{"compound": "Ag1 O3 Ru1", "space_group": "R3̄, no. 148", "system": "(0001) slab, Ag termination above 3 O, from the bulk band edges", "method": "r2SCAN", "electron affinity [eV]": 4.23}